Simulation summary

cubic Hf₃NbC₄ [Pm3̄m] by LDA => density of states within about 0.2 eV of the Fermi level 0.202 states/eV per atom